First-principles data

[EAM (force field)] MoAg (P21/m, No. 11) (remark: doubtful): lowest q = 0 optical phonon frequency ν_opt (minus sign if imaginary) = 74.39 1/cm
[r2SCAN meta-GGA] Ge2MgSe2Te (Immm, No. 71): lowest q = 0 optical phonon frequency ν_opt (minus sign if imaginary) = -116.7 1/cm
[DFT (PBEsol)] Ga2AlBN4 (P-42m, No. 111), -0.75% isotropic strain within the (001) plane: lowest q = 0 optical phonon frequency ν_opt (minus sign if imaginary) = 201.4 1/cm, average lattice thermal conductivity at 300 K = 89.11 W m-1 K-1, phonon thermal conductivity κ_ph in the plane normal to c at 300 K = 96.29 W m-1 K-1, lattice thermal conductivity κ_L along c at 300 K = 74.75 W m-1 K-1, average lattice thermal conductivity of the isotopically pure crystal at 300 K = 97.42 W m-1 K-1
[HSE06 hybrid DFT] NbRu2Ga (Fm-3m, No. 225), fixed VRu2Ga cell: lowest q = 0 optical phonon frequency ν_opt (minus sign if imaginary) = 239.9 1/cm
[DFT (PBEsol)] ordered Si0.125Ge0.875 (P-4m2, No. 115): lowest q = 0 optical phonon frequency ν_opt (minus sign if imaginary) = 66.69 1/cm
[PET-OMat-S (machine-learned potential)] Hf2IrNi3 (R-3m, No. 166): lowest q = 0 optical phonon frequency ν_opt (minus sign if imaginary) = 52.75 1/cm
[r2SCAN meta-GGA] GaAlNP (P3m1, No. 156), at a pressure of 4.5 GPa: lowest q = 0 optical phonon frequency ν_opt (minus sign if imaginary) = 123.1 1/cm
[DFT (PBEsol)] CdNiSnSe4 (I-4, No. 82), fixed CdZnSnSe4 cell: lowest q = 0 optical phonon frequency ν_opt (minus sign if imaginary) = 51.81 1/cm
[DFT (PBEsol)] Pd3Cu2Ge (Cmmm, No. 65): lowest q = 0 optical phonon frequency ν_opt (minus sign if imaginary) = 93.22 1/cm
[r2SCAN meta-GGA] Li2Al2SeS3 (C2): lowest q = 0 optical phonon frequency ν_opt (minus sign if imaginary) = 109.9 1/cm
[DFT (PBEsol)] FeNi2Te4 (C2/m, No. 12): lowest q = 0 optical phonon frequency ν_opt (minus sign if imaginary) = 57.68 1/cm
[HSE06 hybrid DFT] K2CoF2Br2 (C2/m, No. 12): lowest q = 0 optical phonon frequency ν_opt (minus sign if imaginary) = 64.48 1/cm